[transition-state theory on r2SCAN+rVV10] OH-terminated a-WO3 (4.1 OH/nm²) as a model for tungsten native oxide, MoCl5 adsorbed on a full inhibitor layer of (dimethylamino)trimethylsilane (bound by SiMe3(NMe2) + H* → SiC3H9* + C2H7N; 2.7 per nm²), A = 1.46 nm², P = 10 Pa (remark: not checked against measurements; one patch of a glass that a learned potential made; with estimated vibrations): log10 of the equilibrium site occupancy (fraction of sites) by the intact molecule at 400 °C, neglecting reactions = -9.9
[r2SCAN-D4//ωB97X-D3(BJ)] TaF5(C2H4) → TaF4(C2H4) + F (gas phase) (remark: not checked against measurements): BDE at 0 K = 5.59 eV
[rev-vdW-DF2//r2SCAN+rVV10] otherwise H-covered Si(110), reaction GeCl2(g) → GeCl2* (addition to dangling bonds; the Ge atom bridges the two sites) at two bonded surface atoms (bare Ge and bare Ge), 1.25 nm² cell (remark: r2SCAN+rVV10 missed its lab check on barriers; a barrierless path may exist): E_a from the adsorbed state = 0.23 eV, relative energy of the transition state (zero = separated reactants) = -0.55 eV, reverse activation energy = 0.10 eV
[ωB97M-V//ωB97X-D3(BJ)] gas-phase dissociative electron attachment e⁻ + Si(vinyl)Cl2 → SiCl2⁻ + C2H3 (remark: not checked against measurements): 0 K thermochemical threshold energy = 1.16 eV
[HSE06 on r2SCAN geometries] amorphous phase of In-Ga-Zn-O with 1:1:2 cation stoichiometry, Zn atom (bonded to 4 O; 3.22 Å from the defect) at an O vacancy holding one H (charge +1; as H on metal; the missing O was bonded to 2 In and 2 Zn; nearest metals In at 1.9 Å, Zn at 2.5 Å, In at 2.6 Å, Zn at 3.0 Å and Zn at 3.4 Å) (remark: such values missed their lab check; a learned potential made the glass): ⁶⁷Zn C_Q = 28.1 MHz
[ωB97M-V//ωB97X-D3(BJ)] gaseous ReBr3, name: rhenium tribromide: energy of the relaxed cation relative to the cation at the neutral geometry = -0.55 eV, ΔE_relax (anion, neutral geometry → anion geometry) = -0.36 eV
[DFT (r2SCAN)] Cl substituting for Si at the coincidence interface of Si-terminated CoSi2(111) with β-Si3N4(0001), substituting on the most compressed Si site, one solute atom per 0.49 nm², matched at 4:1 surface cells, rotated by 0°, Si3N4 strained by -1.2% and -1.2% (remark: not checked against measurements; an idealized interface, with no sites tried inside the Si3N4): E_seg vs. substitutional solute in bulk CoSi2 (E_seg < 0: segregation favored) = 0.27 eV
[ωB97M-V//ωB97X-D3(BJ)] the gas-phase dissociative electron attachment e⁻ + RuH(PF3)2 → Ru(PF3)2 + H⁻ (remark: not checked against measurements; a ground state's spin is unsure): 0 K thermochemical threshold energy = 2.02 eV
[HSE06-D3(BJ)//r2SCAN+rVV10] clean Si(001)-2x1, reaction SiH3CH3(g) → SiH2CH3* + H* (dissociative adsorption; SiH2CH3 goes to the P atom and H to the Si atom) at the two atoms of one dimer (bare Si and bare P), cell cross-section 2.36 nm² parallel to the surface (remark: not checked against measurements; its electronic state is in doubt): E_ads before reaction (negative = bound) = -0.32 eV, ΔE_rxn from the separated reactants to the product = -1.81 eV
[hybrid DFT (HSE06)] an interstitial O2 molecule in amorphous In-Ga-Zn oxide (In:Ga:Zn = 3:1:2), at a site beside a void where it rests at charge 0 as a triplet O2 molecule, with O bonded to no metal, and O bonded to no metal (remark: a learned potential made the glass; not checked against measurements, and a related check on crystals missed; one site in one model; includes a lasting rearrangement of the glass): (0/2-) transition level below the conduction band = 0.23 eV, (-/2-) double acceptor level below the conduction band = 0.55 eV
[DFT-PBEsol] the asymmetric 95° grain boundary (-1 -1 0)/(-1 0 1) in FeB-type TiSi (remark: not checked against measurements; may depend on the cell's size): grain-boundary energy γ_GB = 1.56 J m-2
[DFT (r2SCAN)] amorphous form of InGaZnO4, O atom (bonded to 2 Ga and 1 Zn; 2.71 Å from the defect) at interstitial H (charge -1; as H on metal; nearest metals Ga at 1.9 Å, In at 1.9 Å, Ga at 3.2 Å, Ga at 3.2 Å and Ga at 3.4 Å) (remark: such values missed their lab check; a learned potential made the glass; usually not the lowest form at this charge; includes a lasting rearrangement of the glass): C_Q (e²qQ/h) of ¹⁷O = 5.09 MHz, quadrupolar asymmetry = 0.52
[r2SCAN-D4//ωB97X-D3(BJ)] gas-phase negative ion formation via e⁻ + TeI2 → TeI⁻ + I (remark: not checked against measurements): 0 K thermochemical threshold energy = -0.76 eV
[HSE06 ΔSCF on r2SCAN+rVV10 geometries] F-terminated amorphous Al2O3 (7.2 F nm⁻²), surface F atom (bonded to 2 Al; 0.2 Å above the adsorbate-free surface's top heavy atom) beside intact adsorbed SiF4, θ = 0.90 nm⁻² (remark: its lab check passed, but had no case like this; one small patch, and a learned potential made the glass; the surface is metastable, as it has a lower form; at best metastable, as a reacted form is lower; a bond of the surface opens): E_B(F 1s) (adsorbate-free surface E_vac = 0, calibrated to one experimental line) = 692.93 eV
[DFT-PBEsol] Al8Mo3 with an amorphous structure, melt-quench model (remark: a learned potential made the glass): DOS(E_F) = 0.45 states/(eV atom), energy above the C2/m crystal = 0.273 eV/atom
[rev-vdW-DF2] 4-layer stack of BN in Ab Bc Ca Ab stacking, bottom-up stacking notation, uppercase anions, clamped-ion calculation with symmetric dual-gate doping and 300 K carriers (remark: not checked against measurements): fraction of carriers in layer 3 from the bottom at a hole density of 1×10¹³ cm⁻² = 0.03, fraction of carriers in layer 4 from the bottom at a hole density of 1×10¹³ cm⁻² = 0.01, fraction of carriers in layer 1 from the bottom at a hole density of 0.3×10¹³ cm⁻² = 0.90, fraction of carriers in layer 2 from the bottom at a hole density of 0.3×10¹³ cm⁻² = 0.09, fraction of carriers in layer 3 from the bottom at a hole density of 0.3×10¹³ cm⁻² = 0.01, fraction of carriers in layer 4 from the bottom at a hole density of 0.3×10¹³ cm⁻² = 0.00
[DFT (r2SCAN)] amorphous In2O3, In atom (neighbours O at 2.12, 2.16, 2.17, 2.20 and 2.33 Å; H at 1.90 Å; nearest metal In at 3.21 Å; 1.9 Å from the defect) at an O vacancy holding two H (charge 0; as two H on metals; the missing O was bonded to 4 In; nearest metals In at 2.0 Å, In at 2.2 Å, In at 2.3 Å, In at 2.6 Å and In at 3.7 Å) (remark: not checked against measurements; a learned potential made the glass; with the core hole its sign may differ): initial-state In 1s core-level binding energy shift relative to the In average in the defect-free film = 0.30 eV, initial-state contribution to the In 1s binding energy shift, referenced to the same atom with no defect present = 0.50 eV
[RPBE//r2SCAN+rVV10] otherwise hydrogen-terminated Ge(110) surface, reaction Ge2H6(g) → GeH3* + GeH3* (dissociative adsorption) at two bonded surface atoms (bare Ge and bare Ge), cell cross-section 1.36 nm² parallel to the surface (remark: r2SCAN+rVV10 missed its lab check on barriers): E_a from the adsorbed state = 0.90 eV, relative energy of the transition state (zero = separated reactants) = 1.11 eV, energetic span of the reaction path (largest rise from any state to a later one) = 1.11 eV
[hybrid DFT (HSE06)] alpha-quartz SiO2, (Sn_Si–O_i) defect complex, charge +2, spin 1, about C1 symmetry, nucleus: O with 2 Si at 1.61 to 1.62 Å, 2.59 Å from the atom with the most spin: isotropic hyperfine parameter a for ¹⁷O = -0.89 MHz, ¹⁷O anisotropic HFCC A_aniso (A∥ = A_iso + 2A_aniso) = -1.22 MHz, electric quadrupole interaction constant eQV_zz/h of O-17 = -5.45 MHz, η_EFG = 0.14, integrated spin magnetization in the atom's Voronoi volume = 0.010 electrons, atomic p spin population ρ_p (PAW sphere) = 0.008 electrons
[harmonic transition-state theory on rev-vdW-DF2] the reaction CH3CHO* + O* → CH3CO* + OH* on Mo(110) (remark: this method missed its lab check on barriers; a lower path, on which other bonds change too, may exist): log10 of the forward rate constant in site⁻¹ s⁻¹ at 200 °C and unit coverages = -2.2, log10 of the forward rate constant in site⁻¹ s⁻¹ at 300 °C and unit coverages = 0.5, log10 of the forward rate constant in site⁻¹ s⁻¹ at 400 °C and unit coverages = 2.4, log10(k_rev/s⁻¹) at 300 °C, per site at unit coverages = 5.0
[scalar-relativistic LDA] isolated P⁰–Zn⁰ atom pair, lowest-energy spin-unrestricted solution found (remark: unlike r2SCAN's): difference between the numbers of majority- and minority-spin electrons at 2.2 Å = 1
[HSE06 + Boltzmann transport with a constant relaxation time] Zn4Pd13La6 in No. 229, r2SCAN-optimized geometry (remark: the same calculation in r2SCAN missed its lab check on Hall coefficients for a constant mean free path): ordinary R_H (295 K, B → 0) = 4.02 ×10⁻¹⁰ m³/C
[LAK on r2SCAN geometries] amorphous Ga2O3, Ga atom (bonded to 4 O; 2.84 Å from the defect) at an O vacancy holding two H (charge +2; as one H on metal and a hydroxyl; the missing O was bonded to 4 Ga; nearest metals Ga at 1.8 Å, Ga at 2.1 Å, Ga at 2.2 Å, Ga at 2.4 Å and Ga at 3.3 Å) (remark: such values missed their lab check; a learned potential made the glass): ⁷¹Ga quadrupolar coupling constant C_Q = -18.4 MHz
[transition-state theory on HSE06-D3(BJ)//r2SCAN+rVV10] amorphous Si3N4, surface groups: 4.3 NH2/nm² + 4.3 NH/nm², reaction Ru(PhEt)(Et-chd) → Ru(PhEt)* + Et-chd (Ru(PhEt)(Et-chd) = (1-ethyl-1,4-cyclohexadiene)(ethylbenzene)ruthenium) at a full inhibitor layer of acetic acid (bound by AcOH + NH2* → C2H3O2* + NH3; 4.3 per nm²), less one molecule per cell,, A = 1.16 nm², P = 10 Pa (remark: not checked against measurements; crowded by its periodic images; from a constrained structure, not a true saddle; its edge-sharing tetrahedra may be unusually reactive; one patch of a glass that a learned potential made; the slab has a lower form; with estimated vibrations): Arrhenius parameter E_a for the rate constant from the adsorbed state at 250 °C = 1.89 eV, log k (base 10, k in s⁻¹) for the surface reaction from the adsorbed state at 250 °C = -2.2